Rb2Te5 (C2/m) / sX-LDA / computed bandgap energy 0.68 eV
Pd2P (Cmc21), (110) surface, 7.9 Å film / DFT-HSE06 / computed bandgap energy 0.00 eV
(001) GeTe2 surface (C2/c), 14.4-Å-thick slab / DFT-r2SCAN / computed bandgap energy 0.71 eV; vs measured: GeTe2 (phase not stated): optical gap 0.84 eV (film, annealed at 60 °C, partly crystallised, Tauc plot)
RhMnSe4 (P2/m), free-standing 2D crystal, 2 layers thick / MS0 / computed bandgap energy 0.00 eV
CaCu4Zn2, film, in (101) orientation,, ca. 8 Å thick, in the ordered crystal's own setting, outermost Cu sites occupied by Au / DFT-HSE06 / computed bandgap energy 0.00 eV
ZnInGa (P4/nmm) / DFT-HSE06 / computed bandgap energy 0.00 eV
CdCo2F6 (P-31m), (10-10) surface, 13.4 Å film / DFT-HSE06 / computed bandgap energy 3.86 eV
CaPd4Zn2 (I4/mmm) / DFT-PBEsol / computed bandgap energy 0.00 eV
(110) Al surface (I4/mmm), 22.0-Å-thick slab / DFT-PBEsol / computed bandgap energy 0.00 eV; vs measured: bulk Al (Fm-3m): band gap 0 eV (a metal, no gap)
(100) Sc3SnO surface (P4/mbm), 12.3-Å-thick slab / DFT-HSE06 / computed bandgap energy 0.00 eV
(001) Rh2Ga5 surface (C2/c), 10.7-Å-thick slab / BEEF-vdW / computed bandgap energy 0.00 eV
(11-20) KSmS2 surface (R-3m), 6.2-Å-thick slab / DFT-PBEsol / computed bandgap energy 0.00 eV